DFT results

With LDA on r²SCAN+rVV10 geometries, we obtain for the 180° domain wall on (110) in polar orthorhombic (Pca21) ZrO₂ (with the tetragonal pattern reversed and the polar layers in register) (remark: not checked against measurements) a wall energy of 151.4 mJ/m² and a barrier for the whole wall to move one step (with oxygen staying in its cation tetrahedron) of 474.4 mJ/m². With HSE06 on r²SCAN+rVV10 geometries, we obtain for the 180° domain wall on (100) in polar orthorhombic (Pca21) Hf₀.₅Zr₀.₅O₂ (with the tetragonal pattern reversed and the polar layers in register, cations ordered in planes that alternate along a) (remark: not checked against measurements) a wall energy of 294.8 mJ/m² and a barrier for the whole wall to move one step (with oxygen crossing the cation plane) of 48.7 mJ/m². With LDA on r²SCAN+rVV10 geometries, we obtain for R3c-LiNbO₃, 180° wall on (101̄0) (X-wall, +3% biaxial strain in the basal plane) (remark: not checked against measurements; the cell's two walls differ) a wall energy of 121.4 mJ/m² and a barrier for the whole wall to move one step of 11.0 mJ/m². Calculations on the (110) boundary between ferroelectric domains with polarizations 180° apart in tetragonal BaTiO₃ (ε11 = ε22 = -2%, P ∥ x3) with DFT-PBEsol (remark: not checked against measurements) yield a wall energy of 26.7 mJ/m², a barrier for the whole wall to move one step of 60.7 mJ/m² and a change in polarization across the wall of 93.8 μC/cm². Calculations on the 180° domain wall on (010) in polar orthorhombic (Pca21) HfO₂ (Pbca-like wall (tetragonal pattern reversed, polar layers in register), -2% biaxial strain across the polar axis) with HSE06 on r²SCAN+rVV10 geometries (remark: not checked against measurements) yield a wall energy of -59.4 mJ/m² and a barrier for the whole wall to move one step (with oxygen staying in its cation tetrahedron) of 461.4 mJ/m². Calculations on the 180° domain wall on (010) in polar orthorhombic (Pca21) Hf0.750Ti0.250O2 (with the tetragonal pattern reversed and the polar layers in register, which is locally Pbca, one random arrangement of 168 sites) with HSE06 on r²SCAN+rVV10 geometries (remark: not checked against measurements) yield a wall energy of 29 mJ/m² and a mean barrier for the wall to move one step, held flat (with oxygen crossing the cation plane) of 272 mJ/m². With DFT-r2SCAN, we obtain for the 180° domain wall on (31-40) in wurtzite CuI (an IDB* with a kink every 3½ cells, whose step moves those kinks, at +3% biaxial strain across the polar axis) (remark: not checked against measurements) a wall energy of 43.9 mJ/m², a barrier for the whole wall to move one step of 23.4 mJ/m² and a change in polarization across the wall of 48.7 μC/cm². With r²SCAN on r²SCAN+rVV10 geometries, we obtain for the 180° domain wall on the (101̄0) plane in wurtzite Al₀.₆₆₇Sc₀.₁₆₇Y₀.₁₆₇N (zigzag-type IDB*, one random solid-solution snapshot, N = 216 sites) (remark: not checked against measurements) a wall energy of 150 mJ/m² and a mean barrier for the wall to move one step, held flat of 376 mJ/m². With LDA on r²SCAN+rVV10 geometries, we obtain for the 180° domain wall on the (314̄0) plane in wurtzite ZnO (IDB* with kinks 3.5 u.c. apart, migration step = shift of the existing kinks, +5% biaxial strain ⊥ c) (remark: not checked against measurements) a wall energy of 135.2 mJ/m² and a barrier for the whole wall to move one step of 26.8 mJ/m². With DFT-r2SCAN, we obtain for the 180° domain wall on the (213̄0) plane in wurtzite GaN (IDB* with kinks 2.5 u.c. apart, migration step = shift of the existing kinks, +2% biaxial strain ⊥ c) (remark: not checked against measurements) a wall energy of 324.6 mJ/m², a barrier for the whole wall to move one step of 180.1 mJ/m² and a change in polarization across the wall of 252.7 μC/cm². With LDA on r²SCAN+rVV10 geometries, we obtain for the 180° domain wall on (31-40) in wurtzite MgTe (an IDB* with a kink every 3½ cells, whose step moves those kinks) (remark: not checked against measurements) a wall energy of 80.3 mJ/m² and a barrier for the whole wall to move one step of 39.9 mJ/m². Calculations on the 180° domain wall on the (112̄0) plane in wurtzite AlN (armchair polarity-inversion boundary at -2% biaxial strain across the c axis) with LDA on r²SCAN+rVV10 geometries (remark: not checked against measurements) yield a wall energy of 344.1 mJ/m² and a barrier for the whole wall to move one step of 365.2 mJ/m². Calculations on the 180° domain wall on (31-40) in wurtzite BN (an IDB* with a kink every 3½ cells, whose step moves those kinks) with HSE06 on r²SCAN+rVV10 geometries (remark: not checked against measurements) yield a wall energy of 912.5 mJ/m² and a barrier for the whole wall to move one step of 486.0 mJ/m².